formula & symmetry & theory & G [GPa] & Young's modulus [GPa] \\
\hline
half-Heusler ScPdBi & F$\bar{4}$3m, No. 216 & DFT-r2SCAN & 41 & 108 \\
SrAlSi$_5$O$_2$N$_7$ & P1, No. 1 & r2SCAN+rVV10 & 74 & 191 \\